Calculated properties

CCSD(T)//ωB97X-D3(BJ) predicts that gaseous SnF4(NH3) (name: amminetetrafluorotin) (remark: not checked against measurements) has a vertical ionization energy of 13.54 eV, an adiabatic ionization energy (the cation is in loosely held pieces) of 10.71 eV, a vertical electron affinity of 0.52 eV, an adiabatic electron affinity of 1.34 eV and an anion vertical detachment energy of 2.99 eV.
ωB97M-V//ωB97X-D3(BJ) gives gaseous SeCl(OtBu) (name: (tert-butoxo)chloroselenium) (remark: not checked against measurements) a vertical ionization energy of 8.67 eV, an adiabatic electron affinity of 1.67 eV and an anion vertical detachment energy of 3.52 eV.
B2GP-PLYP-D3(BJ)//ωB97X-D3(BJ) predicts that gaseous GeMe3(NiPr2) (name: (diisopropylamino)trimethylgermane) (remark: not checked against measurements) has a vertical ionization energy of 7.34 eV and an adiabatic ionization energy of 6.92 eV.
ωB97M-V//ωB97X-D3(BJ) gives gaseous Ti(NMe2)3(OSiH3) (name: tris(dimethylamido)(siloxo)titanium) (remark: not checked against measurements) a vertical ionization energy of 7.95 eV, an adiabatic ionization energy of 7.06 eV, an adiabatic electron affinity of 0.65 eV and an anion vertical detachment energy of 1.37 eV.
CCSD(T)//ωB97X-D3(BJ) predicts that gaseous SiCpCl3 (name: trichloro(cyclopentadienyl)silane) (remark: not checked against measurements) has a vertical ionization energy of 8.98 eV, an adiabatic ionization energy of 8.61 eV, an adiabatic electron affinity of 0.34 eV and an anion vertical detachment energy of 2.46 eV.
B2GP-PLYP-D3(BJ)//ωB97X-D3(BJ) gives gaseous Sc(OH)(OiPr)2 (name: hydroxodiisopropoxoscandium) (remark: not checked against measurements) a vertical ionization energy of 9.59 eV, an adiabatic ionization energy of 8.83 eV, an adiabatic electron affinity of 0.24 eV and an anion vertical detachment energy of 0.57 eV.
PBE0-D3(BJ)//ωB97X-D3(BJ) predicts that gaseous CoCp(SMe2) (name: (cyclopentadienyl)(dimethyl sulfide)cobalt) (remark: not checked against measurements) has a vertical ionization energy of 5.84 eV and an adiabatic ionization energy of 5.78 eV.
CCSD(T)//ωB97X-D3(BJ) predicts that gaseous MoCpCl(CO) (name: carbonylchloro(cyclopentadienyl)molybdenum) (remark: not checked against measurements) has a vertical ionization energy of 7.34 eV, an adiabatic electron affinity of 1.63 eV and an anion vertical detachment energy of 1.98 eV.
B2GP-PLYP-D3(BJ)//ωB97X-D3(BJ) predicts that gaseous InCl2(iPr-amd) (name: dichloro(N,N'-diisopropylacetamidinato)indium) (remark: not checked against measurements) has a vertical ionization energy of 8.32 eV, an adiabatic ionization energy of 7.96 eV, an adiabatic electron affinity of 1.02 eV and an anion vertical detachment energy of 2.34 eV.
ωB97M-V//ωB97X-D3(BJ) gives gaseous ScCp2(SH) (name: bis(cyclopentadienyl)(sulfanyl)scandium) (remark: not checked against measurements) a vertical ionization energy of 8.51 eV, an adiabatic ionization energy of 7.90 eV, a vertical electron affinity of 0.32 eV, an adiabatic electron affinity of 0.60 eV and an anion vertical detachment energy of 0.61 eV.
ωB97M-V//ωB97X-D3(BJ) gives gaseous IrCp(vtms) (name: (cyclopentadienyl)(vinyltrimethylsilane)iridium) (remark: not checked against measurements) a vertical ionization energy of 6.54 eV, an adiabatic ionization energy of 6.27 eV, an adiabatic electron affinity (the anion is rearranged) of 0.89 eV and an anion vertical detachment energy (the anion is rearranged) of 1.36 eV.
PBE0-D3(BJ)//ωB97X-D3(BJ) gives gaseous InCl2(hfac) (name: dichloro(hexafluoroacetylacetonato)indium) (remark: not checked against measurements) a vertical ionization energy of 10.45 eV, an adiabatic ionization energy of 9.79 eV, a vertical electron affinity of 2.03 eV, an adiabatic electron affinity of 2.65 eV and an anion vertical detachment energy of 3.23 eV.
B2GP-PLYP-D3(BJ)//ωB97X-D3(BJ) gives gaseous BCl2(hfac) (name: dichloro(hexafluoroacetylacetonato)borane) (remark: not checked against measurements) a vertical ionization energy of 10.91 eV, an adiabatic ionization energy of 10.09 eV, a vertical electron affinity of 2.35 eV, an adiabatic electron affinity of 2.93 eV and an anion vertical detachment energy of 3.40 eV.
r2SCAN-D4//ωB97X-D3(BJ) predicts that gaseous Cu(nacnac)(PF3) (name: (N,N'-dimethyl-2,4-pentanediiminato)(trifluorophosphine)copper) (remark: not checked against measurements) has a vertical ionization energy of 6.79 eV, an adiabatic ionization energy of 6.71 eV, an adiabatic electron affinity of 0.09 eV and an anion vertical detachment energy of 2.44 eV.
r2SCAN-D4//ωB97X-D3(BJ) predicts that gaseous V(NHMe)4 (name: tetrakis(methylamido)vanadium) (remark: not checked against measurements) has a vertical ionization energy of 6.52 eV, an adiabatic ionization energy of 5.83 eV, an adiabatic electron affinity of 0.09 eV and an anion vertical detachment energy of 0.58 eV.
PBE0-D3(BJ)//ωB97X-D3(BJ) gives gaseous V(NtBu)Cl3 (name: (tert-butylimido)trichlorovanadium) (remark: not checked against measurements; the double hybrid and the other functionals disagree) a vertical ionization energy of 9.88 eV, an adiabatic electron affinity of 2.79 eV and an anion vertical detachment energy of 3.30 eV.